DFT results

When dilute-limit Ga incorporation in orthorhombic MoGe₂ is calculated with r2SCAN (remark: it replaces Ge), the heat of solution at saturation is 0.18 eV and the change of volume is 0.0 Å³ per solute atom.

When Al_C-Hᵢ in C (Fd3̄m, #227) is calculated with HSE06, the binding energy (positive if they attract) (Al_C(-1) + H_i(+1) → Al_C–H_i(0)) is 2.57 eV, the binding energy (positive if they attract) (Al_C(-1) + H_i(0) → Al_C–H_i(-1)) is -0.30 eV and the binding energy (positive if they attract) (Al_C(-1) + H_i(-1) → Al_C–H_i(-2)) is -1.26 eV.

When N_Te in MgInAlTe₄ (I4̄, #82) is calculated with r2SCAN+rVV10 with HSE06 band edges (remark: further charges may be stable), the unpaired electrons (charge 0) is 1 and the unpaired electrons (charge -1) is 0.00.

We ran r2SCAN with HSE06 band edges on K_Ba in BaZrO₃ (R3̄c, #167) (in the growth that favours it most) (remark: further charges may be stable) and found that its formation energy with Fermi level in mid gap is -0.69 eV.

We ran r2SCAN on the (100) surface of Ti2ON (P4/mmm) (ending in half a plane of TiO over TiN) and found that its tensile surface stress averaged over directions is 2.0 N/m.

When O_Sb in Ba₂ZnSb₂ (Ibam, #72) is calculated with HSE06 (remark: further charges may be stable), the transition level above valence band (+1/-1) is 0.59 eV and the transition level below conduction band (+1/-1) is 0.21 eV.

When V_O in KScO₂ (R3̄m, #166) is calculated with r2SCAN with HSE06 band edges (remark: further charges may be stable), the emission width at 300 K (hole capture at charge +1) is 0.63 eV.

We ran HSE06 on the (20-1) surface of Ba2Nb6O15(TeO3)2 (C2/m) (ending in half a plane of O over O, from the bulk band edges) and found that its ionization energy is 8.47 eV.